Crystal & Case & Functional & Remark & Defect passivation energy with a reservoir of H2 molecules and a mid-gap Fermi level in GaN (negative for an exothermic reaction) [eV] \\
\hline
V_N + H near the Al2O3/GaN(0001) interface & 1.5 Å inside GaN from interface 1, Al2O3/GaN on the (0001) Ga face & DFT-HSE06 & one site in one model; the defect moves or rebonds away from this site; includes a wider rearrangement of the stack; the passivant doesn't stay bonded at the defect; its depth differs with its charge; not checked against measurements & 0.26 \\